Q: What does HSE06 give for Cl on C's site next to vanadium (V, which isn't a vacancy) on Si's site in 4H-SiC in P63mc (4H polytype, charge +2, spin 1, on the quasi-cubic site of C and the quasi-cubic site of Si, about C3v symmetry, nucleus: C with 4 Si at 1.93 to 1.96 Å and 1 V at 2.41 Å, 2.41 Å from the atom with the most spin)?
A: The smallest-magnitude principal value of the ¹³C hyperfine tensor is -3.16 MHz, the principal ¹³C hyperfine coupling constant of intermediate magnitude is -3.64 MHz, the largest-magnitude principal value of the ¹³C hyperfine tensor is -3.64 MHz and the core polarisation term of the ¹³C isotropic HFCC is -0.88 MHz.

Task: estimate the r2SCAN result for Br trapped at a vacancy of Ir in IrSi in Pnma (Br next to 6 Si and 1 Ir) (remark: rough, from a coarse k-mesh).
Answer: trace of the relaxation volume tensor 12.8 Å^3

Q: What does TASK give for oxygen vacancy with incorporated hydrogen near the interface of amorphous HfO₂ on amorphous SiO₂, model 2 (at a depth of 1.0 Å in amorphous HfO₂ from interface 1) (remark: one site in one model; a metastable level in HSE06; the passivant doesn't stay bonded at the defect; its depth differs with its charge; the same calculation in HSE06 missed its lab check)?
A: The +2/+1 CTL referenced to the VBM of amorphous HfO₂ is 1.01 eV.

Task: estimate the r2SCAN result for CuPd in Pm3̄m ((110)[11̄1] shear loading, all other σij = 0).
Answer: stored elastic energy under 1.4% shear deformation 0.2 meV/atom and stored elastic energy under 3.5% shear deformation 1.3 meV/atom

Task: estimate the PBEsol on r2SCAN geometries result for vacancy-assisted beryllium migration in niobium trialuminide (NbAl₃) in I4/mmm (at an Al lattice site with a paired Al vacancy, rich limits bounded by the pure elements or by spontaneously forming vacancies, no competing compounds included) (remark: the same calculation in r2SCAN missed its lab check; diffusion in real samples may be far faster).
Answer: diffusion activation energy at the equilibrium vacancy concentration under Nb-rich conditions 3.01 eV and diffusion activation energy at the equilibrium vacancy concentration under Al-rich conditions 3.58 eV

Q: What does r2SCAN give for α-Ga₂O₃:W (R-3c) with W_Ga on 3.12% of Ga sites, 1.3×10²¹ cm⁻³ (neutral dopants repeated periodically, r2SCAN lattice constants of the undoped host, site symmetry 3, SOC neglected) (remark: not checked against measurements)?
A: The calculated mean energy of the majority-spin W d level in the gap relative to the VBM is 3.54 eV, the calculated bottom of the W d level in the majority-spin channel within the bandgap, relative to the valence band maximum is 3.49 eV, the calculated upper band edge of the in-gap W d level (majority spin) above the VB edge is 3.64 eV, the electron filling of the spin-majority W d-derived gap level is 98 % and the W weight of the majority-spin W d level in the band gap is 78 %.

Q: What does r2SCAN give for a Ga atom (bonded to 4 O; 3.97 Å from the defect) at an O vacancy holding one H (charge +1; as H on metal; the missing O was bonded to 3 Ga and 1 Zn; nearest metals Ga at 1.7 Å, Ga at 2.1 Å, Ga at 2.3 Å, Zn at 2.8 Å and Ga at 3.5 Å) in non-crystalline Ga-Zn oxide of metal composition Ga:Zn = 5:1 (remark: such values missed their lab check; a learned potential made the glass)?
A: The C_Q(⁷¹Ga) is 21.3 MHz and the EFG asymmetry parameter η is 0.54.

Q: What does r2SCAN give for diplatinum silicide (Pt₂Si) in I4/mmm (under uniaxial tension along [100], all other stress components relaxed)?
A: The ε_trans along [010] at ε_axial = +1% is -0.6 %, the ε_trans along [010] at ε_axial = +2.5% is -1.4 %, the ε_trans along [010] at ε_axial = +5% is -2.9 %, the ε_trans along [010] at ε_axial = +7.5% is -4.1 %, the ε_trans along [010] at ε_axial = +8.8% is -4.7 % and the ε_trans along [010] at ε_axial = +9.4% is -5.0 %.

Task: estimate the r2SCAN-D4/SMD//B3LYP-D4 result for the aqueous cleavage of the Si-As bond of SiH2(OH)-AsH2 (a cluster model of arsenic-doped silicon) by acid hydrolysis with H3O⁺ (associative pathway, 3 additional explicit waters, etchant concentration 1 mol/L) (remark: this method missed its lab check; no saddle was found, so a constrained structure stands in for it; in ωB97M-V/SMD it lies below a neighboring minimum, so is no barrier from that side; probably too high, as the hydronium must stay beside the bond).
Answer: free energy of the second transition state (formation of the Si–O bond) relative to the isolated reactants at 25 °C 65.7 kJ/mol

Q: What does LAK with a full core hole on r2SCAN geometries give for the O atom (of those within 4 Å) whose 1s level changes most at an O vacancy (charge 0) in non-crystalline Ga-Zn oxide of metal composition Ga:Zn = 1:5 (remark: such values missed their lab check; a learned potential made the glass; some sites include a lasting rearrangement of the glass)?
A: The 28-site average of the O K-edge NEXAFS centroid shift with respect to the same atom in the defect-free cell is 0.03 eV, the O K-edge XAS center-of-mass shift relative to the same atom with no defect (bottom of the range over 28 sites) is -0.28 eV, the maximum signed shift among 28 sites of the O K-edge NEXAFS centroid from that of the same atom in the defect-free cell is 0.33 eV, the SD (1σ) of the shift in O K-edge XANES centroid energy over 28 sites is 0.15 eV, the 8-site average of the K-edge NEXAFS centroid shift for O bonded to 1 Ga and 2 Zn, with respect to the same atom in the defect-free cell is 0.10 eV and the 6-site average of the K-edge NEXAFS centroid shift for O bonded to 1 Ga and 3 Zn, with respect to the same atom in the defect-free cell is -0.11 eV.

Task: estimate the RPBE result for Ta solute substituting for Fe at the screw dislocation with Burgers vector 1/2⟨111⟩ in elemental iron (Fe) in Im3̄m (b = 1/2⟨111⟩, ξ ∥ ⟨111⟩, defect repeated periodically every 7.4 Å along the line).
Answer: nearest-neighbor distance of Ta at the dislocation core 2.52 Å, Loewdin partial charge of the tantalum atom at the dislocation core -0.20 e, lowest-energy site to core center distance 5.1 Å and excess Voronoi volume of the lowest-energy site, evaluated in the undecorated dislocation core 1.8 %

Task: estimate the PBEsol result for perovskite SrTiO₃:Ba,Zr (1 Ba_Sr + 1 Zr_Ti per 8 f.u.) (one quasi-random cell, stress-free, space group R3, pseudocubic axes a ≤ b ≤ c) (remark: the same calculation in PBEsol on the r2SCAN+rVV10 structure missed its lab check).
Answer: electronic dielectric constant along a 5.78, bb component of the electronic dielectric tensor 5.78 and clamped-ion dielectric constant in the c direction 5.78

Q: What does RPBE//rev-vdW-DF2 give for the reaction Ti(N(CH3)2)2Cl2* → Ti(N(CH3)2)2Cl* + Cl* on Al-terminated γ-TiAl(110) precovered with 3.7 N(CH3)2 per nm² (surface cell area 1.37 nm²) (remark: may include the slab's own magnetism; the program warned about an electronic state; the layer rearranges into a higher form than its reference, and a lower one may exist; the reactant is unbound in this method, so this means little)?
A: The barrier height from the adsorbed reactant to the transition state is 3.22 eV.

Q: What does r2SCAN+rVV10 give for the band of the antisymmetric N-C stretch of CH3 bonded to N (mixed with the rock of CH3 bonded to N; 2 modes per cell) at the reacting site after the step O-SiMe3* + SiH(NMe2)3 → O-SiH(NMe2)2* + SiMe3(NMe2) (earlier: SiMe3(NMe2) binds at O-H and loses NMe2 as HNMe2) on α-cristobalite SiO2(101) with 4.9 single silanols per nm² (1.6 nm² cell) (remark: such values missed their lab check in r2SCAN+rVV10; the product may have lower forms)?
A: The harmonic freq. (intensity-weighted avg.) is 1191 cm-1 and the harmonic frequency of the deuterated isotopologue (D replacing H) is 1186 cm-1.

Q: What does ωB97X-D3(BJ) give for the transition state of the gas-phase ligand exchange In(CH3)3 + Si(CH3)3(N(CH3)2) → In(N(CH3)2)(CH3)2 + Si(CH3)4 (singlet PES)?
A: The interatomic distance R(In-C) of the cleaving bond is 2.36 Å, the MBO(In–C) for the breaking bond is 0.53, the interatomic distance R(Si-N) of the cleaving bond is 1.99 Å, the MBO(Si–N) for the breaking bond is 0.66, the incipient In–N bond distance is 2.19 Å and the Mayer bond order of the forming In-N bond is 0.43.

Q: What does HSE06 give for a V_O-Y_Hf pair in o-hafnium(IV) oxide in Pca2₁ (lowest formation energy configuration for each q) (remark: the supercell may bias an open shell's anisotropy; not checked against measurements)?
A: The slope of the defect formation energy versus biaxial strain in the (001) plane (tensile positive) for charge state 0 is -55 meV/% and the formation energy change per unit tensile strain under [100] uniaxial stress, defect charge 0 is -16 meV/%.

Task: estimate the ωB97M-V//ωB97X-D3(BJ) result for the gas-phase ligand exchange Ir(acac)(cod) + AlI3 → Ir(cod)I + Al(acac)I2 (acac: acetylacetonate, cod: 1,5-cyclooctadiene) (remark: not checked against measurements).
Answer: singlet TS enthalpy at 298 K with respect to the isolated reactants (step 1 of 2) -76.5 kJ/mol

Q: What does HSE06 ΔSCF on r2SCAN geometries give for a Zn atom (with a share of the trapped electrons; neighbours O at 1.96, 1.96 and 2.13 Å; nearest metal In at 2.61 Å; 4.0 Å from the defect) at interstitial H (charge -1; as a hydroxyl; nearest metals Zn at 2.3 Å, Zn at 2.3 Å, Zn at 2.5 Å, Zn at 2.5 Å and In at 2.6 Å) in non-crystalline In-Zn oxide of metal composition In:Zn = 1:5 (remark: not checked against measurements; a learned potential made the glass; it may ionize in a larger cell; metals trap two of the electrons, and in HSE06 such forms are almost never as stable as charge +1; without the cell's charged background, about 0.2 eV higher per unit of positive charge)?
A: The Zn 2p binding energy relative to the average for zinc in the defect-free film is 0.07 eV.

Task: estimate the r2SCAN on HSE06 geometries result for Ni_Al in w-aluminium nitride (charge -2, spin 1/2, about Cs symmetry, nucleus: N with 3 Al at 1.82 Å and 1 Ni at 2.06 Å, 2.06 Å from the atom with the most spin) (remark: in a test radical the isotropic part was over 25% off the all-electron value).
Answer: ¹⁴N Fermi contact hyperfine constant 6.31 MHz and ¹⁴N anisotropic hyperfine constant b (A∥ = a + 2b) 1.83 MHz

Q: What does HISS give for O interstitial near the amorphous Al₂O₃/amorphous SiO₂ interface (amorphous Al₂O₃ layer, 0.9 Å away from interface 2, bonded to 4 aluminum atom(s) when the charge is +2 and 4 when it is -2) (remark: one site in one model; shallow levels aren't counted; a charge that is stable in HSE06 wasn't tried in r2SCAN; the defect moves or rebonds away from this site)?
A: The thermodynamically stable charge state with EF at the valence band maximum of amorphous Al₂O₃ is 2 e and the stable charge state at the CBM of amorphous Al₂O₃ is -2 e.

Task: estimate the DD-PBE0 on HSE06 geometries result for a S_N-Mn_Ga pair in alpha-gallium mononitride (charge 0, spin 5/2, about Cs symmetry, nucleus: Ga with 3 N at 1.91 to 1.92 Å and 1 S at 2.23 Å, 3.72 Å from the atom with the most spin, mean of 2 alike) (remark: the isotropic part lacks core polarization).
Answer: isotropic hyperfine parameter a(⁶⁹Ga) 3.87 MHz and anisotropic part (A∥ − a_iso)/2 of the ⁶⁹Ga hyperfine interaction 0.52 MHz

Task: estimate the harmonic transition-state theory on rev-vdW-DF2 result for the reaction Ir(EtCp)(cod)* → Ir(cyclo[CCH2CH2CHCHCH2CH2CH])(EtCp)* + H* on Ir(111) precovered with 5.6 CO per nm² (1.61 nm² cell, cod: 1,5-cyclooctadiene) (remark: this method missed its lab check on clean surfaces' barriers; the barrier may be too high, as the path starts above the reactants' lowest state; may be too fast, as any rise to the separated fragments isn't counted).
Answer: decadic logarithm of the forward rate coefficient in s⁻¹ at 200 °C 2.9, decadic logarithm of the forward rate coefficient in s⁻¹ at 300 °C 4.6 and decadic logarithm of the forward rate coefficient in s⁻¹ at 400 °C 5.8

Task: estimate the r2SCAN+rVV10 result for the removal of one surface atom as HfF4(g) on F-covered HfN(100) at a coverage of 4.9 F atoms/nm², starting from the clean surface (0.81 nm² surface cell) (remark: not checked against measurements; an upper bound; r2SCAN+rVV10's magnetism here may be an artefact).
Answer: ΔE_removal at the most favorable site found, with any ligands drawn from the surface 6.12 eV

Q: What does optB88-vdW//rev-vdW-DF2 give for the reaction Ru(acac)* → Ru(CH3C(O)CHC(CH2)O)* + H* on Al/Ru-terminated RuAl(110) (acac: acetylacetonate) (remark: the same calculation in rev-vdW-DF2 missed its lab check)?
A: The barrier height from the adsorbed reactant to the transition state is 0.36 eV.

Task: estimate the rev-vdW-DF2 result for the splitting of surface-bound WBr₅ into adsorbed WBr₄ and one bromine adatom on the silicon-terminated (112) face of tetragonal WSi₂ precovered with 5.6 iodine atoms per square nanometer (surface cell area 1.24 nm²) (remark: the layer has a lower arrangement that the search missed; the surface itself rearranges; the layer rearranges into a higher form than its reference, and a lower one may exist; may include a further rebuilding of the surface).
Answer: TS W···Br distance (bond cleavage) 3.71 Å, magnitude of the TS imaginary frequency with the slab atoms held fixed 14 cm-1, net Bader charge of the adsorbate at the transition state -0.60 e and zero-point energy correction to the forward activation energy -0.01 eV

Q: What does HSE06 on r2SCAN geometries give for an O atom (bonded to 2 In and 2 Ga at 1.89 to 2.29 Å) in amorphous In-Ga oxide (In:Ga = 1:5) (defect-free, quenched sample 6) (remark: such values missed their lab check; a learned potential made the glass)?
A: The ¹⁷O quadrupolar coupling constant C_Q is -2.14 MHz.

Task: estimate the HSE06 result for Ga on Ge's site next to a vacancy of O in rutile GeO2 in P42/mnm (in its lowest form at each charge) (remark: not checked against measurements).
Answer: charge-state -1 relaxation volume, Fermi level pinned to the valence band edge 4.1 Å^3, relaxation volume of the defect with charge -1, electron chemical potential at the CBM -4.4 Å^3, strain derivative of the defect formation energy, dE_f/dε, for biaxial tension in the (001) plane, q = -1, EF at the VBM -147 meV/% and first derivative of the defect formation energy with respect to tensile strain, [100] uniaxial stress, q = -1, Fermi level pinned at the top of the valence band -40 meV/%

Task: estimate the r2SCAN-D4//ωB97X-D3(BJ) result for the gas-phase formation of MoH₂Cl₂ and HCl from MoHCl₃ and H₂ by protonolysis (remark: the same calculation in ωB97M-V missed its lab check on activation energies; the saddle lies below the separated products).
Answer: H(TS) − H(separated reactants) at 298 K on the triplet (S = 1) surface 119.2 kJ/mol

Task: estimate the rev-vdW-DF2 result for Ni-doped Ru(101̄1) (one substitutional dopant, site 2.3 Å below the surface).
Answer: height h of Ni above the top atoms of the bare surface -2.32 Å, shift of Ni from its lattice site 0.05 Å, nearest-neighbor Ni–Ru distance 2.53 Å, q_Bader(Ni) 0.04 e and maximum host-atom displacement 0.05 Å

Q: What does HSE06 + one-dimensional multiphonon theory give for Au_Zn in sphalerite (zinc monosulfide) (total spin moment of 1 μB in the 0 charge state and 0 μB in the -1 charge state) (remark: from an extrapolated curve; other routes probably dominate; such values missed their lab check badly, and real capture can be far faster)?
A: The hole trapping cross-section at 300 K, direct multiphonon mechanism, trap charge -1 before capture is 1.2e-19 cm², the hole trapping cross-section at 150 K, direct multiphonon mechanism, trap charge -1 before capture is 1.8e-21 cm², the hole trapping cross-section at 450 K, direct multiphonon mechanism, trap charge -1 before capture is 2.5e-18 cm², the direct multiphonon hole capture coefficient at 300 K for the defect in charge state -1 is 1.3e-12 cm³/s and the activation energy of the hole capture cross section near 300 K for charge state -1 is 0.19 eV.

Task: estimate the HSE06 result for Te_As in cubic boron monoarsenide in F4̄3m (chemical potentials referenced to the elemental phases) (remark: not checked against measurements).
Answer: E_form (EF at midgap) 2.18 eV, energetically most favorable charge state, Fermi level halfway between VBM and CBM 1 e and formation energy (charge +1, Fermi level at VBM) 1.27 eV

Task: estimate the r2SCAN molecular dynamics result for the recoil ejection of Ge from the surface of Ge(111), with one H on each top Ge atom (kick along the outward normal to the Ge atom, which has 4 Ge-Ge bonds to the surface and lies 2.34 Å below the highest atom, 1.25 nm² cell at 0 K, one trajectory after a recoil of 11.12 eV).
Answer: normal component of the Ge kinetic energy after 9.72 fs 10.08 eV, normal component of the Ge kinetic energy after 20.49 fs 8.74 eV, normal component of the Ge kinetic energy after 29.98 fs 8.17 eV, normal component of the Ge kinetic energy after 41.74 fs 7.57 eV, normal component of the Ge kinetic energy after 54.09 fs 6.55 eV and normal component of the Ge kinetic energy after 65.04 fs 5.31 eV